First-principles data

Within transition-state theory on r2SCAN+rVV10, the reaction MoCl5 → MoCl4* + Cl* at a full inhibitor layer of 1-hexyne (bound by BuCCH → C6H9* + ½ H2; 5.9 per nm²) on pristine Mo(110) (cell footprint 1.54 nm², gas pressure set to 10 Pa) (remark: not checked against measurements; a structure isn't fully relaxed; from a constrained structure, not a true saddle; the adsorbed precursor is ionized, so this holds only at about one per cell; the top may be a constrained point on the way into the layer; with estimated vibrations) is found to have an Arrhenius parameter E_a for the rate constant from the adsorbed state at 400 °C of 3.16 eV, a log10 of the prefactor of the reaction from the adsorbed state in s⁻¹ at 400 °C of 12.0 and a log10 of the rate constant from the adsorbed state in s⁻¹ at 400 °C of -11.7. Within transition-state theory on ωB97M-V//r2SCAN+rVV10, the reaction N-H* + SiH3Cl → N-SiH3* + HCl on amorphous Si3N4 with 4.3 NH2 and 4.3 NH per nm² (1.16 nm² cell, gas at 10 Pa) (remark: r2SCAN+rVV10 missed its lab check on sticking probabilities; its edge-sharing tetrahedra may be unusually reactive; one patch of a glass that a learned potential made; the slab has a lower form) is found to have an Arrhenius parameter E_a for the rate constant from the adsorbed state at 250 °C of 0.69 eV, a log10 of the rate constant from the adsorbed state in s⁻¹ at 250 °C of 6.3 and a lg of the reactive collision probability at the surface at 250 °C of -3.5. The reaction [C4H9O3P]H* + Hf(NMe2)4 → [C4H9O3P]Hf(NMe2)3* + HNMe2 (Hf(NMe2)4 = tetrakis(dimethylamido)hafnium) at a full inhibitor layer of butylphosphonic acid (bound by BuPO3H2 + OH* → PC4H10O3* + H2O; 5.4 per nm²) on OH-terminated amorphous Al2O3 (7.2 OH nm⁻²) (cell footprint 1.11 nm², gas pressure set to 10 Pa) was studied in transition-state theory on rev-vdW-DF2//r2SCAN+rVV10 (remark: not checked against measurements; from a constrained structure, not a true saddle; one patch of a glass that a learned potential made; the reference layer relaxed to a lower form; the slab has a lower form; the top may be a constrained point on the way into the layer; with estimated vibrations), where its Arrhenius parameter E_a for the rate constant from the adsorbed state at 250 °C equals 1.13 eV, its log10 of the rate constant from the adsorbed state in s⁻¹ at 250 °C equals -1.0 and its lg of the reactive collision probability at the surface at 250 °C equals -15.4. The reaction O-H* + HfCp2Me2 → O-Hf(C5H5)2Me* + CH4 (HfCp2Me2 = bis(cyclopentadienyl)dimethylhafnium) on OH-terminated amorphous HfO2 (6.7 OH nm⁻²) (cell footprint 1.19 nm², gas pressure set to 10 Pa) was studied in transition-state theory on HSE06-D3(BJ)//r2SCAN+rVV10 (remark: r2SCAN+rVV10 missed its lab check on sticking probabilities; one patch of a glass that a learned potential made), where its Arrhenius parameter E_a for the rate constant from the adsorbed state at 250 °C equals 0.96 eV, its log10 of the rate constant from the adsorbed state in s⁻¹ at 250 °C equals 2.0, its decadic logarithm of the reverse reaction rate constant, k in s⁻¹, at 250 °C equals -11.4 and its lg of the reactive collision probability at the surface at 250 °C equals -2.3. Within transition-state theory on r2SCAN+rVV10, the reaction Ru(tmm)(CO)3 → Ru(tmm)(CO)2* + CO* (Ru(tmm)(CO)3 = tricarbonyl(trimethylenemethane)ruthenium) at a full inhibitor layer of aniline (bound by aniline → C6H6N* + H*; 4.5 per nm²), less one molecule per cell, on bare C54-TiSi2(001) (1.57 nm² cell, gas at 10 Pa) (remark: not checked against measurements; a spectator ligand has slipped on or left its metal; from a constrained structure, not a true saddle; other bonds change too; the inhibitors move aside, over an unknown barrier; the slab has a lower form; the top may be a constrained point on the way into the layer; with estimated vibrations) is found to have an Arrhenius parameter E_a for the rate constant from the adsorbed state at 250 °C of 1.19 eV, a log10 of the prefactor of the reaction from the adsorbed state in s⁻¹ at 250 °C of 11.4, a log10 of the rate constant from the adsorbed state in s⁻¹ at 250 °C of 0.0, a decadic logarithm of the reverse reaction rate constant, k in s⁻¹, at 250 °C of 10.4 and a lg(r_f / s⁻¹) per site, reverse reaction excluded, T = 250 °C of -8.4. The reaction Ru(tmm)(CO)3 → Ru(tmm)(CO)2* + CO* (Ru(tmm)(CO)3 = tricarbonyl(trimethylenemethane)ruthenium) at a full inhibitor layer of 1-hexyne (bound by BuCCH → C6H9* + ½ H2; 6.1 per nm²) on bare Cu(111) (1.48 nm² cell, gas at 10 Pa) was studied in transition-state theory on r2SCAN+rVV10 (remark: not checked against measurements; a surface atom is drawn up, over an unknown barrier; from a constrained structure, not a true saddle; its electronic state is in doubt; with estimated vibrations), where its Arrhenius parameter E_a for the rate constant from the adsorbed state at 250 °C equals 3.48 eV, its log10 of the prefactor of the reaction from the adsorbed state in s⁻¹ at 250 °C equals 13.0, its log10 of the rate constant from the adsorbed state in s⁻¹ at 250 °C equals -20.5 and its lg of the reactive collision probability at the surface at 250 °C equals -36.1. Within transition-state theory on r2SCAN+rVV10, the reaction O-H* + HfCl4 → O-HfCl3* + HCl at a full inhibitor layer of acetic acid (bound by AcOH + OH* → C2H3O2* + H2O; 4.1 per nm²), less one molecule per cell, on amorphous MoO3 with 4.1 OH/nm² (model of the native oxide on Mo) (cell footprint 1.46 nm², gas pressure set to 10 Pa) (remark: not checked against measurements; a structure isn't fully relaxed; from a constrained structure, not a true saddle; one patch of a glass that a learned potential made; the reference layer relaxed to a lower form; the true top may be higher; with estimated vibrations) is found to have an Arrhenius parameter E_a for the rate constant from the adsorbed state at 250 °C of 0.41 eV, a log10 of the prefactor of the reaction from the adsorbed state in s⁻¹ at 250 °C of 13.1, a log10 of the rate constant from the adsorbed state in s⁻¹ at 250 °C of 9.2 and a lg of the reactive collision probability at the surface at 250 °C of 0.0. Within transition-state theory on optB88-vdW//r2SCAN+rVV10, the reaction HfI4 → HfI3* + I* at a full inhibitor layer of acetic acid (bound by AcOH → C2H3O2* + ½ H2; 7.6 per nm²) on pristine Ru(0001) (cell footprint 1.57 nm², gas pressure set to 10 Pa) (remark: not checked against measurements; from a constrained structure, not a true saddle; the inhibitors move aside, over an unknown barrier; the top may be a constrained point on the way into the layer; with estimated vibrations) is found to have an Arrhenius parameter E_a for the rate constant from the adsorbed state at 250 °C of 1.29 eV, a log10 of the rate constant from the adsorbed state in s⁻¹ at 250 °C of 0.6, a decadic logarithm of the reverse reaction rate constant, k in s⁻¹, at 250 °C of -3.7 and a lg of the reactive collision probability at the surface at 250 °C of -12.2.